Q: What does r2SCAN give for scandium substituting for hafnium adjacent to tantalum substituting for hafnium in m-HfO2 (in its lowest form at each charge) (remark: the supercell may bias an open shell's anisotropy; not checked against measurements)?
A: The lowest principal value of the defect elastic dipole, q = -1, Fermi energy at the valence-band maximum (expansion positive) is -5.0 eV, the middle of the three eigenvalues of the elastic dipole P, charge state q = -1, Fermi level pinned at the VBM, P > 0 for expansion is -2.8 eV and the P_max(q = -1, E_F = E_VBM), largest eigenvalue of the elastic dipole tensor (positive = expansion) is 2.2 eV.